Relaxed structures from a DFT study of Ru on Mg's site in Mg3CdTe4 (P-43m)

They can include metastable forms and reference structures, such as a clean host or a free molecule. Learned potentials proposed many of the starting structures, and made any amorphous part.

A periodic cell (Cd6Mg17RuTe24, charge +1, net moment 5 μB), relaxed in HSE06:
48
Lattice="6.4584 -6.4584 6.4584 6.4584 -6.4584 -6.4584 6.4584 12.9167 0" pbc="T T T"
Te 8.02 -4.779 -4.769
Te 11.3 -1.645 -4.815
Te 8.087 1.638 -4.805
Te 11.293 4.813 -4.805
Mg 9.7 -0.003 -3.258
Mg 9.681 6.456 -3.258
Mg 9.692 -6.468 -3.201
Ru 6.458 -3.23 -3.231
Mg 12.932 3.2 -3.23
Te 4.901 -4.775 -1.684
Te 8.021 -1.69 -1.685
Te 8.11 -8.111 -1.627
Te 11.293 -4.839 -1.633
Te 14.568 -1.639 -1.636
Te 4.81 1.646 -1.626
Te 11.281 1.612 -1.641
Te 8.102 4.838 -1.643
Cd 6.498 -6.491 0.013
Cd 12.973 -6.443 -0.016
Mg 9.696 -3.263 -0.004
Mg 3.225 -3.202 -0.004
Mg 16.149 -3.233 0.005
Cd 6.424 0.023 0.014
Cd 12.926 -0.013 -0.011
Cd 19.326 -0.025 -0.016
Mg 9.69 3.225 -0.024
Mg 16.147 3.19 0.011
Mg 3.233 3.261 0.012
Cd 6.459 6.46 -0.011
Te 8.104 -4.837 1.632
Te 4.816 -1.628 1.634
Te 11.268 -1.64 1.61
Te 8.107 1.617 1.613
Te 14.539 1.638 1.643
Te 11.273 4.834 1.612
Te 8.111 8.092 1.609
Te 11.356 -8.14 1.686
Mg 6.46 -3.233 3.22
Mg 12.906 -3.207 3.229
Mg 9.696 -0.008 3.222
Mg 6.488 3.217 3.227
Mg 12.89 3.233 3.225
Mg 9.686 6.461 3.221
Mg 9.686 -6.454 3.259
Te 4.829 -4.82 4.819
Te 8.094 -1.648 4.817
Te 11.274 1.63 4.825
Te 14.543 4.83 4.823
